Computed values

- (011)-oriented Sr2GaWO6 surface (P21/c, monoclinic), outermost layer half a layer of Ga, subsurface SrO2, from the bulk band edges: HSE06 ionization potential 3.75 eV